{"compound": "α-Al2O3", "space_group": "R-3c", "system": "interstitial Ta, net spin 1 μB at charge +2 and 2 μB at charge +1", "method": "DFT-HSE06", "remark": "one charge is never the lowest (negative U); such energies were too low in their lab check", "Eem^vert (e⁻ capture, initial q = +2) [eV]": 1.80, "optical ionization energy (vertical) for electron detrapping from charge +1 [eV]": 3.99, "Eem for hole capture at q = +1 (vertical, if radiative) [eV]": 4.12, "vertical valence-band-to-defect transition energy, initial charge +2 [eV]": 6.32}
{"compound": "β-Ga2O3", "space_group": "C2/m, monoclinic", "system": "defect pair of aluminum at the gallium position and an oxygen vacancy defect, with the Ga site 6-coordinated by O (⟨d⟩ = 2.00 Å) and the O site 3-coordinated by Ga (⟨d⟩ = 1.87 Å), net spin moment 1 μ_B at q = +1, 0 μ_B at q = 0, q = +1 metastable", "method": "DFT-r2SCAN", "remark": "one charge is never the lowest (negative U); the pair isn't bound at some charges; the host also self-traps holes; such energies were too low in their lab check", "Eem for hole capture at q = 0 (vertical, if radiative) [eV]": 0.08, "vertical valence-band-to-defect transition energy, initial charge +1 [eV]": 2.46}
{"compound": "ZnTe", "space_group": "F-43m", "system": "Sb on Zn's site, net spin 1 μB at charge 0 and 0 μB at charge -1", "method": "DD-r2SCAN", "remark": "such values missed their lab check", "Eem^vert (e⁻ capture, initial q = 0) [eV]": 0.26, "optical ionization energy (vertical) for electron detrapping from charge -1 [eV]": 1.50, "Eem for hole capture at q = -1 (vertical, if radiative) [eV]": 0.99, "vertical valence-band-to-defect transition energy, initial charge 0 [eV]": 2.23}
{"compound": "tetragonal GeO2", "system": "silver at the germanium position, spin magnetic moments of 2 and 1 μB in charge states -1 and -2, respectively", "method": "HISS", "remark": "such values missed their lab check", "Eem^vert (e⁻ capture, initial q = -1) [eV]": 0.56, "optical ionization energy (vertical) for electron detrapping from charge -2 [eV]": 2.60, "Eem for hole capture at q = -2 (vertical, if radiative) [eV]": 2.44, "vertical valence-band-to-defect transition energy, initial charge -1 [eV]": 4.48}
{"compound": "c-BN", "system": "native boron interstitial, net magnetization 0 μB (q = +1), 1 μB (q = 0), metastable geometry for q = 0", "method": "DD-r2SCAN", "remark": "such values missed their lab check", "Eem^vert (e⁻ capture, initial q = +1) [eV]": 1.21, "optical ionization energy (vertical) for electron detrapping from charge 0 [eV]": 2.71, "Eem for hole capture at q = 0 (vertical, if radiative) [eV]": 3.97, "vertical valence-band-to-defect transition energy, initial charge +1 [eV]": 5.47}
{"compound": "4H-CSi", "system": "ruthenium interstitial defect, spin magnetic moments of 0 and 1 μB in charge states +2 and +1, respectively", "method": "DFT-r2SCAN", "remark": "such energies were too low in their lab check", "Eem^vert (e⁻ capture, initial q = +2) [eV]": 0.69, "optical ionization energy (vertical) for electron detrapping from charge +1 [eV]": 1.28, "Eem for hole capture at q = +1 (vertical, if radiative) [eV]": 1.33, "vertical valence-band-to-defect transition energy, initial charge +2 [eV]": 1.92}
{"compound": "cubic O3Y2", "system": "nickel at the yttrium position, Y site type: 6 × O at mean 2.28 Å, spin polarization 2 μB at q = -1 and 1 μB at q = -2, metastable minimum used for q = -2", "method": "DFT-r2SCAN", "remark": "the host also self-traps holes; such energies were too low in their lab check", "Eem for hole capture at q = -2 (vertical, if radiative) [eV]": 2.12}
{"compound": "zinc-blende GaP", "space_group": "F-43m, cubic", "system": "rhodium at the gallium position, spin magnetic moments of 3 and 2 μB in charge states -1 and -2, respectively", "method": "DFT-r2SCAN", "remark": "such energies were too low in their lab check", "Eem^vert (e⁻ capture, initial q = -1) [eV]": 0.16, "optical ionization energy (vertical) for electron detrapping from charge -2 [eV]": 0.51, "Eem for hole capture at q = -2 (vertical, if radiative) [eV]": 1.33, "vertical valence-band-to-defect transition energy, initial charge -1 [eV]": 1.68}
{"compound": "zinc-blende AsGa", "system": "technetium at the gallium position, spin magnetic moments of 1 and 0 μB in charge states +1 and 0, respectively", "method": "DFT-r2SCAN", "remark": "such energies were too low in their lab check", "Eem^vert (e⁻ capture, initial q = +1) [eV]": 0.85, "vertical valence-band-to-defect transition energy, initial charge +1 [eV]": 0.10}
{"compound": "HfZrO4", "space_group": "Pc", "system": "Ag on Hf's site, net spin 1 μB at charge -2 and 0 μB at charge -3", "method": "DFT-r2SCAN", "remark": "the host also self-traps holes; such energies were too low in their lab check", "Eem for hole capture at q = -3 (vertical, if radiative) [eV]": 1.33, "vertical valence-band-to-defect transition energy, initial charge -2 [eV]": 3.16}
{"compound": "α-quartz O2Si", "space_group": "P3_221, trigonal", "system": "defect pair of hafnium at the silicon position and a fluorine interstitial defect, net magnetization 1 μB (q = 0), 0 μB (q = -1), metastable geometry for q = -1", "method": "DFT-r2SCAN", "remark": "such energies were too low in their lab check", "Eem^vert (e⁻ capture, initial q = 0) [eV]": 3.55, "vertical valence-band-to-defect transition energy, initial charge 0 [eV]": 3.06}
{"compound": "hexagonal La2O3", "space_group": "P-3m1", "system": "Fe on La's site, net spin 4 μB at charge -1 and 3 μB at charge -2", "method": "DFT-HSE06", "remark": "it has rearranged away from the named sites; the host also self-traps holes; such energies were too low in their lab check", "Eem for hole capture at q = -2 (vertical, if radiative) [eV]": 2.71}